DFT results

Crystal, Symmetry, System, Functional, Computed band gap [eV]
CuRh, P-6m2, with the lattice vectors of NiCu, PW91, 0.0